| Compound | Space group | Theory | Average volume per atom [Å^3/atom] |
|---|---|---|---|
| Y3CoAl3Sn2 | P-62m | PBEsol | 20.8 |